{"formula": "ZnSiAsP", "sg": "I212121", "xc": "an independent-particle absorption spectrum (r2SCAN+rVV10, shifted to HSE06's gap)", "birefringence (λ = 589 nm)": 0.052, "refractive index at 589 nm": 3.46, "calculated blueshift of the optical absorption onset from the electronic band gap [eV]": 0.96}
{"formula": "Ba3Hf2SbO9", "sg": "P3m1", "xc": "an independent-particle absorption spectrum (r2SCAN, shifted to HSE06's gap)", "birefringence (λ = 589 nm)": 0.030, "refractive index at 589 nm": 2.16, "calculated blueshift of the optical absorption onset from the electronic band gap [eV]": 0.12}